Calculated properties

first transition state in the aqueous cleavage of the Si-O bond of Si(OH)2F-OH by OH⁻, 3 further explicit waters, etchant at 1 mol/L, associative path; at this point: Si-O forms by B3LYP-D4/C-PCM → interatomic distance r(Si-O) for the bond to the departing group 1.620 angstrom, imag. freq. (abs. value) 148 cm-1, length of the partially formed Si-O bond 2.596 angstrom, angle θ between the incipient bond and the bond to the leaving group (LG) 87 °
the second intermediate in the aqueous cleavage of the Si-O bond of SiF3-OZr(OH)3 (a cluster model of a silicate of Zr) by HF2⁻, 3 further explicit waters, etchant at 1 mol/L, associative path; at this point: adduct by B3LYP-D4/C-PCM → interatomic distance r(Si-O) for the bond to the departing group 1.676 angstrom
second transition state in the aqueous cleavage of the Si-O bond of Si(CH3)2(OH)-OH (a cluster model of a low-k organosilicate) by water, 3 further explicit waters, in pure water, associative path; at this point: H transfer by B3LYP-D4/C-PCM → interatomic distance r(Si-O) for the bond to the departing group 1.789 angstrom, imag. freq. (abs. value) 539 cm-1
third intermediate in the aqueous cleavage of the Si-O bond of SiF3-OGa(OH)2(H2O) (a cluster model of a silicate of Ga) by HF with H3O⁺, 3 further explicit waters, etchant at 1 mol/L, its parts already together, associative path; at this point: adduct by B3LYP-D4/C-PCM → interatomic distance r(Si-O) for the bond to the departing group 1.836 angstrom
gas-phase reaction SiCl(CH3)(OCH3)2 + CH3OH → SiCl(OCH3)3 + CH4 by ωB97X-D3(BJ) → d(Si–O) of the new bond in the first product 1.62 angstrom, Mayer bond order between the newly bonded Si and O atoms in the first product 1.25, Hirshfeld charge q(Si) in the first product 0.51 e, r_H–C (new bond in product 2) 1.10 angstrom, MBO(H–C) for the new bond in the second product 1.00
transition state in the aqueous cleavage of the Si-O bond of Si(CH3)2(OH)-OSiH3 (a cluster model of a low-k organosilicate) by HF with H3O⁺, 3 further explicit waters, etchant at 1 mol/L, its parts already together, direct path with no adduct; at this point: Si-F forms, Si-O breaks and 2 H transfers by B3LYP-D4/C-PCM → interatomic distance r(Si-O) for the bond to the departing group 1.805 angstrom, imag. freq. (abs. value) 199 cm-1, length of the partially formed Si-F bond 2.403 angstrom, angle θ between the incipient bond and the bond to the leaving group (LG) 169 °
the second intermediate in the aqueous cleavage of the Si-O bond of Si(OH)3-OSi(CH3)3 (a cluster model of a silylated oxide or low-k film) by HF with H3O⁺, 3 further explicit waters, etchant at 1 mol/L, its parts already together, associative path; at this point: adduct by B3LYP-D4/C-PCM → interatomic distance r(Si-O) for the bond to the departing group 1.828 angstrom, length of the new Si-F bond 1.694 angstrom, angle between the newly formed bond and the leaving-group bond 175 °
second transition state in the aqueous cleavage of the Si-O bond of Si(CH3)2(OH)-OSi(OH)3 (a cluster model of a low-k organosilicate) by HO2⁻ (keeping its O-O bond), 3 further explicit waters, etchant at 1 mol/L, associative path; at this point: Si-O breaks by B3LYP-D4/C-PCM → interatomic distance r(Si-O) for the bond to the departing group 2.406 angstrom, imag. freq. (abs. value) 101 cm-1